When C₁₆H₆S₆ in C2/c (at 1.5 GPa) is calculated with r2SCAN+D3(BJ) (remark: without LO-TO splitting), the top zone-centre optical mode is 3258 cm⁻¹.
When Cu₃Pt₂Ni in Pmmm is calculated with SevenNet-l3i5 (machine-learned potential) (remark: without LO-TO splitting), the top zone-centre optical mode is 234 cm⁻¹.